DFT results

cubic nickel antimonide NiSb₃(100) surface [Im3̄] by PET-MAD, on structures that it relaxed and DFT didn't (remark: on the second side of (100), C next to Ni, H to Ni and Sb) => machine-learned force field (MLFF) energy of side-by-side CH₄ dissociation products at MLFF-optimized geometries 1.06 eV